{"formula": "Ta4Mn5CoAl2", "sg": "P-4m2", "xc": "r2SCAN", "volumetric mass density [g/cc]": 11.29, "energy above the lowest-energy combination of other phases [meV per atom]": 66, "E_coh per atom [eV per atom]": 5.16, "total DOS at the Fermi energy [per eV per atom]": 0.38}